At the r2SCAN+rVV10 level, an m-Hf0.5Zr0.5O2 (010) slab in vacuum (P21/c, 6 cation layers) (Hf and Zr in alternate planes, with 3 H2O taken up on each face per 27 Å² cell) (remark: not checked against measurements; some molecules are loosely bound and turn easily; sensitive to the arrangement of H) shows a mean Bader charge of H2O bound to no cations (at the face with the lower vacuum level) of -0.01 e.